Compound, System, Functional, Shortest adsorbate–surface Al–Cu distance [angstrom]
AlMe3 adsorbed on bare Cu(100), "coverage 0.99 per nm², intact", rev-vdW-DF2, 2.54